First-principles data

## Ge₆S₃Se₂Te (Cm, no. 8), neutral sulfur-on-selenium antisite defect (site 2 of 2), vs. pure elements, 36 atoms/cell
hybrid DFT (HSE06) results
remark: doubtful: it includes the strain energy of another functional's geometry
energy of formation: -0.05 eV

## Cu₂MnSiSe₄ (I-42m, no. 121), neutral lithium at an interstitial site, vs. pure elements, 32 atoms/cell
hybrid DFT (HSE06) results
remark: doubtful: it includes the strain energy of another functional's geometry
energy of formation: 0.36 eV

## PtPd4Cu3 (Pmma), neutral Pd-on-Pt antisite, 32-atom cell, from the pure elements
DFT (LDA) results
remark: doubtful: it includes the strain energy of another functional's geometry
energy of formation: 0.13 eV

## MgLa2Cu3Zn4 (P-4m2), neutral La-on-Mg antisite, 40-atom cell, from the pure elements
SevenNet-l3i5 (machine-learned potential) results
energy of formation: 0.64 eV